Simulation summary

Within MS-PBEl, Fe₃PdO (space group Pm3̄m, cubic) is found to have a formation energy of -0.22 eV atom⁻¹.
Within DFT-r2SCAN, InGaTeS5 (space group P1) is found to have a formation energy of -0.44 eV atom⁻¹.
Cd₃HgZn₂TeSe₅ (space group Cm, monoclinic) was studied in optPBE-vdW, where its formation energy equals -0.52 eV atom⁻¹.
CuHg₂BS₄ (space group I4̄, tetragonal) was studied in DFT-HSE06, where its formation energy equals -0.31 eV atom⁻¹.
NiPd2Zn (space group Fm-3m) was studied in DFT-PBEsol, where its formation energy equals -0.26 eV atom⁻¹.
Hf₂SnS₄Se₂ (space group Cm, monoclinic) was studied in r²SCAN+D3(BJ), where its formation energy equals -1.32 eV atom⁻¹.
Within DFT-r2SCAN, ZrRhNiIn (space group F4̄3m, cubic) is found to have a formation energy of -0.60 eV atom⁻¹.
ordered TiAuCuIn₀.₅Al₀.₅ (space group P4̄m2, tetragonal) was studied in rVV10, where its formation energy equals -0.25 eV atom⁻¹.
Within AM05, NbMoSi2 (space group Imm2) is found to have a formation energy of -0.32 eV atom⁻¹.
CsNa2TlCl4 (space group P2/m) was studied in DFT-PBEsol, where its formation energy equals -1.64 eV atom⁻¹.
AuAlTe2 (space group I-42d) was studied in DFT-PBEsol, where its formation energy equals -0.23 eV atom⁻¹.
CaBiSe₃ (space group C2/m, monoclinic) was studied in DFT (LDA) (remark: doubtful: it includes the strain energy of another functional's geometry), where its formation energy equals -0.82 eV atom⁻¹.